{"formula": "In3Ga2As5", "sg": "C2", "case": "Sn substituting for As (site 2 of 3), 1 in 15", "xc": "r²SCAN", "unit-cell parameter a [Å]": 13.30, "cell parameter along the b axis [Å]": 5.936, "lattice parameter c [Å]": 9.418, "⟨d⟩ from the doped site to its 4 NNs [Å]": 2.705, "ΔV_atom/V_atom [%]": 1.641}
{"formula": "Br3SbSr3", "sg": "Pm-3m", "case": "substitutional Bi impurity at the Sb site (Bi_Sb), substituted fraction x = 1/4", "xc": "r²SCAN", "unit-cell parameter a [Å]": 6.445, "⟨d⟩ from the doped site to its 6 NNs [Å]": 3.240, "ΔV_atom/V_atom [%]": 0.496}
{"formula": "Ru2CoNi2Al5", "sg": "P4/mmm", "case": "Ir substituting for Ru, 1 in 8", "xc": "r²SCAN", "unit-cell parameter a [Å]": 2.950, "lattice parameter c [Å]": 14.20, "⟨d⟩ from the doped site to its 14 NNs [Å]": 2.729, "ΔV_atom/V_atom [%]": 0.028}
{"formula": "Al5InP2Sb4", "sg": "Cm", "case": "substitutional Ga impurity at the Al site (Ga_Al) (site 2 of 5), 6.67% Ga substitution", "xc": "HSE06", "unit-cell parameter a [Å]": 18.51, "cell parameter along the b axis [Å]": 4.235, "lattice parameter c [Å]": 8.495, "⟨d⟩ from the doped site to its 4 NNs [Å]": 2.596, "ΔV_atom/V_atom [%]": -0.010}
{"formula": "Pb7F12Br2", "sg": "P-6", "case": "Sn substituting for Pb (4-fold site), 1 in 14", "xc": "r²SCAN", "unit-cell parameter a [Å]": 10.38, "lattice parameter c [Å]": 4.018, "⟨d⟩ from the doped site to its 4 NNs [Å]": 2.225, "ΔV_atom/V_atom [%]": 0.694}
{"formula": "CHfSZr", "sg": "P-6m2", "xc": "r²SCAN", "unit-cell parameter a [Å]": 3.402, "lattice parameter c [Å]": 12.12}
{"formula": "AlCTi3", "sg": "Pm-3m", "case": "substitutional Ga impurity at the Al site (Ga_Al), substituted fraction x = 1/8", "xc": "r²SCAN", "unit-cell parameter a [Å]": 4.164, "⟨d⟩ from the doped site to its 12 NNs [Å]": 2.935, "ΔV_atom/V_atom [%]": -0.190}
{"formula": "Mg3MoN4", "sg": "Pmn2_1", "xc": "r²SCAN", "unit-cell parameter a [Å]": 6.723, "cell parameter along the b axis [Å]": 5.813, "lattice parameter c [Å]": 5.221}
{"formula": "Hf2Zr7", "sg": "P-62m", "case": "substitutional Ta impurity at the Zr site (Ta_Zr) (11-fold site), substituted fraction x = 1/21", "xc": "r²SCAN", "unit-cell parameter a [Å]": 8.719, "lattice parameter c [Å]": 3.131, "⟨d⟩ from the doped site to its 11 NNs [Å]": 3.110, "ΔV_atom/V_atom [%]": -0.902}
{"formula": "hexagonal Cr2N", "xc": "r²SCAN", "unit-cell parameter a [Å]": 4.743, "lattice parameter c [Å]": 4.376, "measured": "a = 4.75, c = 4.43 Å"}
{"formula": "Ge3Ni2Zr2", "sg": "P2_1/m", "xc": "r²SCAN", "unit-cell parameter a [Å]": 3.947, "cell parameter along the b axis [Å]": 6.554, "lattice parameter c [Å]": 8.740}
{"formula": "C3N2Zr5", "sg": "C2/m", "case": "substitutional Mo impurity at the Zr site (Mo_Zr) (site 3 of 3), substituted fraction x = 1/15", "xc": "r²SCAN", "unit-cell parameter a [Å]": 5.690, "cell parameter along the b axis [Å]": 3.285, "lattice parameter c [Å]": 13.53, "⟨d⟩ from the doped site to its 6 NNs [Å]": 2.301, "ΔV_atom/V_atom [%]": -1.292}
{"formula": "CaNbO3", "sg": "R3c", "case": "substitutional Na impurity at the Ca site (Na_Ca), substituted fraction x = 1/6", "xc": "r²SCAN", "unit-cell parameter a [Å]": 5.589, "lattice parameter c [Å]": 13.64, "⟨d⟩ from the doped site to its 6 NNs [Å]": 2.653, "ΔV_atom/V_atom [%]": -0.862}
{"formula": "Ca3Y", "sg": "P4/nmm", "xc": "r²SCAN", "unit-cell parameter a [Å]": 3.878, "lattice parameter c [Å]": 21.45, "density [g/cm^3]": 2.153, "average nearest-neighbour interatomic distance [Å]": 3.751, "smallest interatomic separation [Å]": 3.487}
{"formula": "GaIr2NiZn2Zr3", "sg": "Cm", "case": "substitutional Sc impurity at the Zr site (Sc_Zr) (site 1 of 2), substituted fraction x = 1/9", "xc": "r²SCAN", "unit-cell parameter a [Å]": 7.096, "cell parameter along the b axis [Å]": 12.39, "lattice parameter c [Å]": 3.383, "⟨d⟩ from the doped site to its 13 NNs [Å]": 2.975, "ΔV_atom/V_atom [%]": -0.193}
{"formula": "S3Se2Sn4Te3", "sg": "P3m1", "xc": "r2SCAN+D3(BJ)", "unit-cell parameter a [Å]": 3.864, "lattice parameter c [Å]": 25.21}
{"formula": "Ac2GeI2", "sg": "C2/m", "xc": "rev-vdW-DF2", "unit-cell parameter a [Å]": 8.019, "cell parameter along the b axis [Å]": 4.637, "lattice parameter c [Å]": 11.29, "density [g/cm^3]": 6.356, "average nearest-neighbour interatomic distance [Å]": 3.275, "mean Ge–neighbor distance (6 nearest neighbors) [Å]": 3.185}
{"formula": "TiSi2-type Al2Ru", "case": "substitutional Na impurity at the Al site (Na_Al), substituted fraction x = 1/32", "xc": "r²SCAN", "unit-cell parameter a [Å]": 4.703, "cell parameter along the b axis [Å]": 7.981, "lattice parameter c [Å]": 8.855, "⟨d⟩ from the doped site to its 10 NNs [Å]": 2.708, "ΔV_atom/V_atom [%]": 0.755}
{"formula": "V3Al", "sg": "P4/mmm", "case": "Cr substituting for V (9-fold site), 1 in 24", "xc": "r²SCAN", "unit-cell parameter a [Å]": 3.063, "lattice parameter c [Å]": 5.831, "⟨d⟩ from the doped site to its 9 NNs [Å]": 2.583, "ΔV_atom/V_atom [%]": -0.508}
{"formula": "HfMo3N6Nb2", "sg": "P312", "case": "substitutional W impurity at the Nb site (W_Nb) (site 2 of 2), substituted fraction x = 1/6", "xc": "r²SCAN", "unit-cell parameter a [Å]": 5.030, "lattice parameter c [Å]": 5.754, "⟨d⟩ from the doped site to its 6 NNs [Å]": 2.193, "ΔV_atom/V_atom [%]": -0.425}
{"formula": "Au13Cu2", "sg": "P-1", "case": "substitutional In impurity at the Au site (In_Au) (site 6 of 7), substituted fraction x = 1/26", "xc": "r²SCAN", "unit-cell parameter a [Å]": 5.036, "cell parameter along the b axis [Å]": 7.029, "lattice parameter c [Å]": 7.610, "⟨d⟩ from the doped site to its 12 NNs [Å]": 2.896, "ΔV_atom/V_atom [%]": 0.502}
{"formula": "Pb6S5", "sg": "C2/m", "xc": "r²SCAN", "unit-cell parameter a [Å]": 7.186, "cell parameter along the b axis [Å]": 12.46, "lattice parameter c [Å]": 7.238}
{"formula": "AgO3Te", "sg": "P2_1/m", "xc": "r²SCAN", "unit-cell parameter a [Å]": 5.484, "cell parameter along the b axis [Å]": 7.413, "lattice parameter c [Å]": 6.940}
{"formula": "Ga3InP3Sb", "sg": "Pmm2", "case": "substitutional As impurity at the Sb site (As_Sb), substituted fraction x = 1/4", "xc": "r²SCAN", "unit-cell parameter a [Å]": 4.003, "cell parameter along the b axis [Å]": 8.113, "lattice parameter c [Å]": 5.686, "⟨d⟩ from the doped site to its 4 NNs [Å]": 2.539, "ΔV_atom/V_atom [%]": -1.405}